Calculated properties

Pd8NbZr3 (space group C2/m) by DFT-r2SCAN (remark: without LO-TO splitting) => highest optical phonon frequency at Γ 202 cm^-1
BCl3 (space group P63/m), at 1 GPa by rVV10 (remark: without LO-TO splitting) => highest optical phonon frequency at Γ 889 cm^-1
AuScMg2 (space group P4mm) by DFT-PBEsol (remark: without LO-TO splitting) => highest optical phonon frequency at Γ 252 cm^-1
Pd3Pt (space group Pm-3m), on the lattice of PtNi3 by DFT-PBEsol (remark: without LO-TO splitting) => highest optical phonon frequency at Γ 366 cm^-1